Q: What does r²SCAN + Landauer transport give for Ag substituting for Si at the (011) twin boundary in MnP-type NiSi (3.01 solute atoms per nm²) (remark: this method missed its lab check on pure metals' clean boundaries; the solute hardly binds there; the solute's site lies off the boundary plane; may not be converged)?
A: The excess specific resistance relative to the clean boundary is 0.74 fΩ m², the ASR (area-specific resistance) is 2.58 fΩ m², the R̄ is 59.2 % and the area-normalized Landauer conductance is 0.2299 ×10¹⁵ S/m².

Q: What does PBEsol + Landauer transport give for F at the Σ9 symmetric tilt GB in bcc W with boundary plane (114) and tilt axis [1-10] (interstitial, 2.35 solute atoms per nm²) (remark: the same calculation in r2SCAN missed its lab check on pure metals' clean boundaries; the functionals differ widely on the added resistance; may not be converged)?
A: The excess specific resistance relative to the clean boundary is 0.32 fΩ m², the ASR (area-specific resistance) is 1.55 fΩ m², the R̄ is 59.5 % and the area-normalized Landauer conductance is 0.3849 ×10¹⁵ S/m².

Q: What does PBEsol + Landauer transport give for Co solute at the Σ9 (221)[1-10] STGB in fcc Rh (substituting for Rh, 1.15 solute atoms per nm²) (remark: the same calculation in r2SCAN missed its lab check on pure metals' clean boundaries; what a magnetic solute adds depends strongly on the functional; may not be converged)?
A: The excess specific resistance relative to the clean boundary is 0.001 fΩ m², the ASR (area-specific resistance) is 0.408 fΩ m², the R̄ is 47.8 % and the area-normalized Landauer conductance is 1.171 ×10¹⁵ S/m².

Task: estimate the LAK + Landauer transport result for Ru substituting for Co at the Σ3 (112)[1-10] symmetric tilt grain boundary of fluorite CoSi2 (2.89 solute atoms per nm²) (remark: the same calculation in r2SCAN missed its lab check on pure metals' clean boundaries; may not be converged).
Answer: excess specific resistance relative to the clean boundary 0.2 fΩ m², ASR (area-specific resistance) 2.00 fΩ m², R̄ 61.8 % and area-normalized Landauer conductance 0.3083 ×10¹⁵ S/m²

Q: What does r²SCAN + Landauer transport give for the Σ3 (111) symmetric tilt grain boundary about the [1-10] axis in CsCl-type NiAl, with W substituting for Ni (7.04 solute atoms per nm²) (remark: this method missed its lab check on pure metals' clean boundaries; may not be converged)?
A: The excess specific resistance relative to the clean boundary is -0.077 fΩ m², the ASR (area-specific resistance) is 0.623 fΩ m², the R̄ is 40.2 % and the area-normalized Landauer conductance is 0.6453 ×10¹⁵ S/m².

Q: What does r²SCAN + Landauer transport give for Cl substituting for Si at the (101) twin boundary in C54 TiSi2 (1.24 solute atoms per nm², with a the shortest axis and c the longest) (remark: this method missed its lab check on pure metals' clean boundaries; the solute hardly binds there; the solute's site lies off the boundary plane; may not be converged)?
A: The excess specific resistance relative to the clean boundary is 0.144 fΩ m², the ASR (area-specific resistance) is 1.13 fΩ m², the R̄ is 42.0 % and the area-normalized Landauer conductance is 0.3730 ×10¹⁵ S/m².

Task: estimate the LAK + Landauer transport result for θ-CuAl2 (112)[1-10] STGB containing Ta substituted for Al (1.21 solute atoms per nm²) (remark: the same calculation in r2SCAN missed its lab check on pure metals' clean boundaries; may include another fault beside the boundary; a lower structure may exist; may not be converged).
Answer: excess specific resistance relative to the clean boundary 0.308 fΩ m², ASR (area-specific resistance) 0.920 fΩ m², R̄ 47.3 % and area-normalized Landauer conductance 0.5136 ×10¹⁵ S/m²

Task: estimate the PBEsol + Landauer transport result for Ru solute at the Σ = 7 (111) twist boundary in face-centred cubic Cu (substituting for Cu, 2.58 solute atoms per nm²) (remark: the same calculation in r2SCAN missed its lab check on pure metals' clean boundaries; the solute hardly binds there; the solute's site lies off the boundary plane; the solute changed the boundary's structure; may not be converged).
Answer: excess specific resistance relative to the clean boundary 0.45 fΩ m², ASR (area-specific resistance) 0.556 fΩ m², R̄ 38.3 % and area-normalized Landauer conductance 0.6878 ×10¹⁵ S/m²

Task: estimate the r²SCAN + Landauer transport result for Ag at the (10-13)[1-210] symmetric tilt grain boundary in hcp Ru (substituting for Ru, 4.5 solute atoms per nm²) (remark: this method missed its lab check on pure metals' clean boundaries; may not be converged).
Answer: excess specific resistance relative to the clean boundary 0.2 fΩ m², ASR (area-specific resistance) 0.519 fΩ m², R̄ 47.7 % and area-normalized Landauer conductance 0.9202 ×10¹⁵ S/m²

Task: estimate the LAK + Landauer transport result for Cu at the Σ3 (111)[1-10] symmetric tilt grain boundary (coherent twin) in fcc Al (substituting for Al, 7.24 solute atoms per nm²) (remark: the same calculation in r2SCAN missed its lab check on pure metals' clean boundaries; the solute hardly binds there; the solute's site lies off the boundary plane; may not be converged).
Answer: excess specific resistance relative to the clean boundary 0.102 fΩ m², ASR (area-specific resistance) 0.236 fΩ m², R̄ 24.5 % and area-normalized Landauer conductance 1.034 ×10¹⁵ S/m²

Task: estimate the r²SCAN + Landauer transport result for L12 Al3Sc Σ5 (310)[001] STGB containing Co substituted for Sc (1.89 solute atoms per nm²) (remark: this method missed its lab check on pure metals' clean boundaries; may not be converged).
Answer: excess specific resistance relative to the clean boundary 0.33 fΩ m², ASR (area-specific resistance) 2.12 fΩ m², R̄ 55.1 % and area-normalized Landauer conductance 0.2597 ×10¹⁵ S/m²

Task: estimate the PBEsol with spin–orbit coupling + Landauer transport result for interstitial O at the asymmetric 52.2° grain boundary (3 -4 0)/(2 -11 10) (Σ75) in fcc Ir (site ranked 94 of 132 from the most stable by a learned potential, 0.9 solute atoms per nm²) (remark: the same calculation in r2SCAN missed its lab check on pure metals' clean boundaries; the solute changed the boundary's structure).
Answer: excess specific resistance relative to the clean boundary 0.051 fΩ m², ASR (area-specific resistance) 0.662 fΩ m², mean reflection coefficient for electrons arriving from the (3 -4 0) grain 56.4 %, mean reflection coefficient for electrons arriving from the (2 -11 10) grain 55.9 % and area-normalized Landauer conductance 0.8479 ×10¹⁵ S/m²

Q: What does r²SCAN + Landauer transport give for Cu at the Σ9 symmetric tilt GB in bcc Mo with boundary plane (221) and tilt axis [1-10] (substituting for Mo, 3.36 solute atoms per nm²) (remark: this method missed its lab check on pure metals' clean boundaries; may not be converged)?
A: The excess specific resistance relative to the clean boundary is 0.103 fΩ m², the ASR (area-specific resistance) is 0.997 fΩ m², the R̄ is 54.4 % and the area-normalized Landauer conductance is 0.5459 ×10¹⁵ S/m².

Task: estimate the LAK + Landauer transport result for a CsCl-type RuAl bicrystal with W-for-Al substitution at its Σ5 (210)[001] symmetric tilt boundary (0.84 solute atoms per nm²) (remark: the same calculation in r2SCAN missed its lab check on pure metals' clean boundaries; the solute hardly binds there; the solute's site lies off the boundary plane; may not be converged).
Answer: excess specific resistance relative to the clean boundary 0.18 fΩ m², ASR (area-specific resistance) 2.13 fΩ m², R̄ 73.9 % and area-normalized Landauer conductance 0.3467 ×10¹⁵ S/m²